Simulation summary

amorphous Ga2O3, Ga atom (bonded to 4 O; 2.39 Å from the defect) at interstitial H (charge +1; as a hydroxyl; nearest metals Ga at 2.4 Å, Ga at 2.5 Å, Ga at 2.7 Å, Ga at 3.1 Å and Ga at 3.3 Å); DFT-r2SCAN (remark: not checked against measurements; a learned potential made the glass; includes a lasting rearrangement of the glass; without the cell's charged background, about 0.2 eV higher per unit of positive charge; with the core hole its sign may differ); initial-state Ga 1s binding-energy shift (relative to its element's mean in the defect-free film) 0.06 eV; initial-state Ga 1s binding-energy shift (relative to the same atom without the defect) 0.23 eV